We ran GAM on MgPd3Ag2 in P-3m1 and found that its DOS within ~0.2 eV of EF is 0.208 states/eV per atom.
When rhombohedral BaRh2Sb in R-3m is calculated with r2SCAN+rVV10, the enthalpy of formation is -0.61 eV atom⁻¹.
We ran HSE06 on cubic CuPt3Al8 in Pm-3m and found that its calculated electronic band gap is 0.00 eV.
When monoclinic Ir2BiSbP2 in P21 is calculated with HSE06, the hole conductivity effective mass (directional harmonic mean) is 0.378 mₑ and the mixing energy relative to IrSbP and IrBiP in the P21/c structure is 8.578 meV atom⁻¹.
When rhombohedral ordered Mg0.8Zn0.2Se in R-3m is calculated with r²SCAN, the D_calc is 4.593 g cm⁻³, the avg. NN distance rNN is 2.714 Å, the lattice parameter along the a axis is 3.849 Å, the unit-cell edge length c is 47.12 Å and the average distance from the Se site to its 6 nearest neighbors is 2.721 Å.
We ran HSE06+BSE on rock-salt ZnO in Fm-3m (+1.8% shear, axes [110] and [001]) and found that its refractive index n at 589 nm with electron-hole interaction is 2.229. Experimentally, unstrained ZnO (P63mc) has a refractive index of 2.1 (at 450 nm).
We ran r²SCAN on Cd3HgSTe3 in P3m1 (-1.5% uniaxial strain along [11-20], other dimensions held) and found that its lowest q = 0 optical phonon frequency ν_opt (minus sign if imaginary) is 17.86 cm⁻¹.
When monoclinic Ga3GeCN3 in Pm (at the lattice parameters of Ga3SiCN3) is calculated with r2SCAN+D3(BJ)-ATM, the total (electronic + ionic) dielectric constant is 9.7.
When GaAlTe2Se in Cmc21 is calculated with HSE06+D3(BJ), the maximum phonon frequency at Γ (simulation cell) is 315.8 cm⁻¹ and the mixing energy relative to GaAlSe3 and GaAlTe3 in the Cmc21 structure is 8.262 meV atom⁻¹.
When LaScNi2Sn2 in P-3m1 is calculated with LDA, the DOS within ~0.2 eV of EF is 0.485 states/eV per atom.
When CaTiPt2Ge in I-4m2 is calculated with PET-OMat-S (machine-learned potential), the lowest q = 0 optical phonon frequency ν_opt (minus sign if imaginary) is 87.66 cm⁻¹.
When tetragonal Sc2HfAlN in P4/mmm is calculated with LDA, the enthalpy of formation is -1.20 eV atom⁻¹.
When rhombohedral ZnInAsSe in R3m is calculated with PBEsol, the single-crystal elastic constant C44 is 22.66 GPa, the Poisson's ratio νH in the Hill approximation is 0.306, the polycrystalline longitudinal sound velocity is 4.120 km/s, the vt (polycrystal) is 2.177 km/s and the Debye temperature from elastic constants is 246.3 K.
When rhombohedral La2NiSn in R3m is calculated with HSE06, the calculated electronic band gap is 0.00 eV.
When tetragonal Hf2Zr2VMoNi2 in I4mm is calculated with PET-OMat-S (machine-learned potential), the cell volume per atom is 17.4 Å³ per atom.
When tetragonal InAuCu2Sn8 in I4/mmm is calculated with SevenNet-l3i5 (machine-learned potential), the cell volume per atom is 25.7 Å³ per atom.
We ran HSE06 on monoclinic GaB3AsBi3 in Cm and found that its enthalpy of formation is 0.51 eV atom⁻¹.
When hexagonal Ta4WN5 in P-6m2 is calculated with SevenNet-l3i5 (machine-learned potential), the enthalpy of formation is -0.94 eV atom⁻¹.
We ran PBEsol on rhombohedral ordered PbGe0.6Si0.4 in R3m and found that its DOS within ~0.2 eV of EF is 0.382 states/eV per atom.
When Y3AgAu2Cu3In3 in Imm2 is calculated with r²SCAN, the D_calc is 9.203 g cm⁻³, the avg. NN distance rNN is 2.902 Å, the lattice parameter along the a axis is 4.802 Å, the b is 14.43 Å, the unit-cell edge length c is 6.790 Å and the average distance between Ag and its 8 nearest neighbours is 2.951 Å.
When orthorhombic FrAuSe in Cmcm is calculated with r²SCAN, the cell volume per atom is 42.0 Å³ per atom.
We ran LDA on rhombohedral NaYS2 in R3m and found that its calculated min. direct gap is 2.836 eV.
When tetragonal LaNb2Al4 in I4/mmm is calculated with MACE-MPA-0 (machine-learned potential) (remark: without LO-TO splitting), the ω_max(Γ) is 263 cm⁻¹.
When WC-type HfS in P-6m2 (under biaxial strain of -2.4% in the (11-20) plane) is calculated with LDA, the DOS within ~0.2 eV of EF is 0.074 states/eV per atom.
When rhombohedral In2Te in R-3m (at 6 gigapascals) is calculated with PBEsol, the cell volume per atom is 26.0 Å³ per atom.
We ran PBEsol on monoclinic Ba2Cu3AgO4 in C2/m (uniaxial strain ε = -2% along [010]) and found that its lowest q = 0 optical phonon frequency ν_opt (minus sign if imaginary) is 19.35 cm⁻¹, its average electronic part of the relative permittivity is 6.276 and its long-wavelength index of refraction (isotropic average) is 2.505.
When trigonal HfNb2TaN4 in P3m1 is calculated with PET-OMat-S (machine-learned potential), the B0 is 315 GPa.
When monoclinic BaAgBr3 in C2/m is calculated with PBEsol, the hole conductivity effective mass (directional harmonic mean) is 0.840 mₑ, the shear modulus (VRH average) is 8.48 GPa, the Young's modulus E in the Hill approximation is 22.64 GPa, the maximum phonon frequency at Γ (simulation cell) is 165.2 cm⁻¹, the Poisson's ratio νH in the Hill approximation is 0.336 and the polycrystalline longitudinal sound velocity is 2.624 km/s.
We ran LDA on monoclinic MnPtNi4 in P2/m and found that its calculated electronic band gap is 0.00 eV.
When Co4PtAl5 in P4/mmm (+3.38% shear strain between [110] and [001]) is calculated with r²SCAN, the avg. NN distance rNN is 2.436 Å, the minimum first-shell distance around Pt is 2.617 Å and the maximum first-shell Pt–neighbour separation r_max is 2.805 Å.
When tetragonal Sr2Ag2NiO2Se2 in I4/mmm is calculated with PET-OMat-S (machine-learned potential), the B0 is 67 GPa.
When triclinic ordered HgIn0.5Al0.5I2 in P1 is calculated with PBEsol (remark: doubtful), the conduction-band effective mass is 0.39 mₑ.